| compound | symmetry | case | observed | theory | remark | result |
|---|---|---|---|---|---|---|
| C1 N1 Zr3 | R-3 | - | - | PBEsol | - | density of states within about 0.2 eV of the Fermi energy 0.726 states/eV per atom; G_VRH 98.25 GPa; Young's modulus E in the Hill approximation 252.8 GPa; elastic stiffness coefficient c11 323.5 GPa; elastic stiffness coefficient c12 150.3 GPa; elastic stiffness coefficient c13 120.6 GPa |
| O8 Ta1 Ti2 V1 | P1 | - | - | SevenNet-l3i5 (machine-learned potential) | - | G_VRH 72.30 GPa; Young's modulus E in the Hill approximation 191.9 GPa; highest Γ-point phonon frequency of the simulation cell 787.2 cm-1; mixing energy relative to TiVO4 and TiTaO4 in the Pc structure -105.0 meV/atom |
| C3 Ge1 Si4 | P-43m | P-on-Ge substitution, 1 in 4 | - | PBE | - | density of states within about 0.4 eV of the Fermi energy 0.050 states/eV per atom |
| In4Al3GaSe4Te4 | - | sheet | - | WC | doubtful | valence band maximum below the vacuum level 5.02 eV |
| I6 Pb1 Sr1 Tl2 | C2/m | - | - | PBEsol | - | heat of formation -1.11 eV per atom |
| S4 Sn1 Zr1 | P2/m | freestanding sheet, 2 layers | - | HSE06 | - | calculated band gap Eg 1.01 eV |
| Cu2 Ge2 La1 | I4/mmm | - | - | r2SCAN+rVV10 | - | density of states within about 0.2 eV of the Fermi energy 0.275 states/eV per atom |
| Hf3 N6 Ti1 Zr2 | P2/m | - | - | PET-OMat-S (machine-learned potential) | - | heat of formation -1.79 eV per atom |
| 2H-MoTe2 | P63/mmc | - | - | LDA | - | reciprocal of the direction-averaged inverse hole effective mass 1.505 mₑ |
| rock-salt SrO | Fm-3m | neutral Sr vacancy, 32-atom cell | undoped SrO (Fm-3m): band gap 5.7 eV | PBEsol | - | calculated largest Eg near the Fermi energy 3.439 eV; calculated highest occupied to lowest unoccupied eigenvalue gap 0.000 eV |
| SnSi4GeC6 | Cm | - | - | PET-OMAD-S (machine-learned potential) | - | incompressibility 190 GPa |
| Ag2PdSn | Pmmn | - | - | LDA | - | mean atomic volume 16.7 Å^3/atom |
| Pb2 S1 Se2 Sn1 | P3m1 | (11-20) face, 8.6 Å film | - | LAK | - | conduction band minimum below the vacuum level 3.27 eV |
| Ba2 O9 Sn3 Sr1 | P-3m1 | - | - | rigid-ion Morse (force field) | - | elastic stiffness coefficient c44 89.81 GPa; highest Γ-point phonon frequency of the simulation cell 808.4 cm-1 |
| Ge2 La1 O8 Ta1 | I-4m2 | - | - | PBEsol | - | density 6.508 g/cm3; mean distance to the closest neighbouring atom 1.844 Å; unit-cell edge length a 6.973 Å; c lattice constant 6.225 Å; mean interatomic distance between germanium and its 4 nearest neighbouring atoms 1.768 Å |
| Al1 Ga1 N3 Sc1 | Imm2 | (010) face, 6.6 Å film | - | LDA | - | valence band maximum below the vacuum level 4.86 eV |